- InAl₂P₂As (P3m1): DFT (PBE) lowest zone-center optical phonon frequency (negative if imaginary) 54.75 cm^-1
- K₆ZnS₄ (P6₃mc), -1.5% [11-20] uniaxial strain: HSE06@PBE theoretical Eg 3.09 eV